Calculated properties

When ZnTi6N4 (#63) is calculated with isotropic Eliashberg theory in r2SCAN, the superconducting temperature by isotropic Eliashberg theory in r2SCAN, with any correction for spin-orbit coupling is 0.6 K.
We ran isotropic Eliashberg theory in r2SCAN on Nb2CS MAX phase (P63/mmc) and found that its superconducting temperature by isotropic Eliashberg theory in r2SCAN, with any correction for spin-orbit coupling is 11.3 K.
We ran isotropic Eliashberg theory in r2SCAN on YIn7 (#225) and found that its superconducting temperature by isotropic Eliashberg theory in r2SCAN, with any correction for spin-orbit coupling is 3.1 K.
We ran isotropic Eliashberg theory in r2SCAN on Sc2RhIn (#123) and found that its superconducting temperature by isotropic Eliashberg theory in r2SCAN, with any correction for spin-orbit coupling is 1.9 K.
When antiperovskite La3InN (Pm-3m) is calculated with isotropic Eliashberg theory in r2SCAN, the superconducting temperature by isotropic Eliashberg theory in r2SCAN, with any correction for spin-orbit coupling is 0.0 K.
We ran isotropic Eliashberg theory in r2SCAN on BaRu2Ge2 (#70) and found that its superconducting temperature by isotropic Eliashberg theory in r2SCAN, with any correction for spin-orbit coupling is 0.0 K.
We ran isotropic Eliashberg theory in r2SCAN on Sc3GeS2 (#71) and found that its superconducting temperature by isotropic Eliashberg theory in r2SCAN, with any correction for spin-orbit coupling is 0.0 K.
We ran isotropic Eliashberg theory in r2SCAN on ZnAl (#166) and found that its superconducting temperature by isotropic Eliashberg theory in r2SCAN, with any correction for spin-orbit coupling is 0.5 K.
When Sc5Si6 (#65) is calculated with isotropic Eliashberg theory in r2SCAN, the superconducting temperature by isotropic Eliashberg theory in r2SCAN, with any correction for spin-orbit coupling is 0.0 K.
When TmS (Fm-3m) is calculated with isotropic Eliashberg theory in r2SCAN, the superconducting temperature by isotropic Eliashberg theory in r2SCAN, with any correction for spin-orbit coupling is 3.9 K.
When Nb4GaGeC2 (P-6m2) is calculated with isotropic Eliashberg theory in r2SCAN, the superconducting temperature by isotropic Eliashberg theory in r2SCAN, with any correction for spin-orbit coupling is 0.5 K.
When Y3InN (#221) is calculated with isotropic Eliashberg theory in r2SCAN, the superconducting temperature by isotropic Eliashberg theory in r2SCAN, with any correction for spin-orbit coupling is 0.0 K.